bare copper(111), reaction [CH3S]* + Ru(tmm)(CO)3 → [CH3S]Ru(tmm)(CO)2* + CO (Ru(tmm)(CO)3 = tricarbonyl(trimethylenemethane)ruthenium) at a full inhibitor layer of methanethiol (bound by MeSH → CH3S* + ½ H2; 6.1 per nm²), less one molecule per cell,, 1.48 nm² slab cell, gas phase at 10 Pa; transition-state theory on r2SCAN+rVV10 (remark: not checked against measurements; an unconfirmed saddle; the separated products may be too high; with estimated vibrations); log10 of the net rate per site in s⁻¹, ignoring competing reactions (150 °C): -11.1; log10 of the net rate per site in s⁻¹, ignoring competing reactions (250 °C): -9.2; log10 of the net rate per site in s⁻¹, ignoring competing reactions (350 °C): -7.9
bare TiN(100) surface, reaction Cu(dmap)2 → C10H23CuN2O2* + H* (by C-H scission, with the H going to the surface's N; Cu(dmap)2 = bis(1-dimethylamino-2-propoxo)copper), 1.78 nm² slab cell, gas phase at 10 Pa; transition-state theory on optB88-vdW//r2SCAN+rVV10 (remark: r2SCAN+rVV10 missed its lab check on sticking probabilities; the adsorbed molecule has a nearly broken bond; the product can fall back, so it assumes a further step that takes 1 s; with estimated vibrations); log10 of the net rate per site in s⁻¹, ignoring competing reactions (150 °C): -16.0; log10 of the net rate per site in s⁻¹, ignoring competing reactions (250 °C): -12.9; log10 of the net rate per site in s⁻¹, ignoring competing reactions (350 °C): -10.8; log10 of the net rate per site in s⁻¹, ignoring competing reactions (450 °C): -9.3
amorphous SiO₂ film surface with an areal OH density of 4.1/nm², reaction O-[C10H23Si]* + MoCl5 → O-MoCl4* + [C10H23Si]Cl at a full inhibitor layer of (dimethylamino)dimethyl(octyl)silane (bound by SiMe2(nOct)(NMe2) + H* → SiC10H23* + C2H7N; 2.8 per nm²), less one molecule per cell,, 1.45 nm² slab cell, gas phase at 10 Pa; transition-state theory on HSE06-D3(BJ)//r2SCAN+rVV10 (remark: not checked against measurements; one patch of a glass that a learned potential made; the reference layer relaxed to a lower form; the slab has a lower form; with estimated vibrations); log10 of the net rate per site in s⁻¹, ignoring competing reactions (250 °C): -24.0; log10 of the net rate per site in s⁻¹, ignoring competing reactions (400 °C): -19.1; log10 of the net rate per site in s⁻¹, ignoring competing reactions (550 °C): -16.0
bare tungsten(110), reaction Y(MeCp)3 → C18H20Y* + H* (by C-H scission; Y(MeCp)3 = tris(methylcyclopentadienyl)yttrium) at a full inhibitor layer of (dimethylamino)trimethylsilane (bound by SiMe3(NMe2) → SiC5H14N* + ½ H2; 2.0 per nm²), less one molecule per cell,, 1.48 nm² slab cell, gas phase at 10 Pa; transition-state theory on optB88-vdW//r2SCAN+rVV10 (remark: not checked against measurements; assumes that the H is carried off; with estimated vibrations); log10 of the net rate per site in s⁻¹, ignoring competing reactions (150 °C): -0.8; log10 of the net rate per site in s⁻¹, ignoring competing reactions (250 °C): 1.8; log10 of the net rate per site in s⁻¹, ignoring competing reactions (350 °C): 3.5
amorphous HfO₂ film surface with an areal OH density of 6.7/nm², reaction O-H* + GaMe3 → O-GaMe2* + CH4 (GaMe3 = trimethylgallium) at a full inhibitor layer of butanethiol (bound by BuSH + OH* → C4H9S* + H2O; 3.3 per nm²), 1.19 nm² slab cell, gas phase at 10 Pa; transition-state theory on r2SCAN+rVV10 (remark: not checked against measurements; one patch of a glass that a learned potential made; with estimated vibrations); log10 of the net rate per site in s⁻¹, ignoring competing reactions (150 °C): -3.7; log10 of the net rate per site in s⁻¹, ignoring competing reactions (250 °C): -3.5; log10 of the net rate per site in s⁻¹, ignoring competing reactions (350 °C): -3.4
bare Ru(0001), reaction Ru(EtCp)2 → C14H17Ru* + H* (by C-H scission; Ru(EtCp)2 = bis(ethylcyclopentadienyl)ruthenium) at a full inhibitor layer of phenol (bound by phenol → C6H5O* + ½ H2; 2.5 per nm²), less one molecule per cell,, 1.57 nm² cell, gas at 10 Pa; transition-state theory on r2SCAN+rVV10 (remark: not checked against measurements; an unconfirmed saddle; assumes that the H is carried off; with estimated vibrations); log10 of the net rate per site in s⁻¹, ignoring competing reactions (150 °C): 4.0; log10 of the net rate per site in s⁻¹, ignoring competing reactions (250 °C): 3.3; log10 of the net rate per site in s⁻¹, ignoring competing reactions (350 °C): 2.6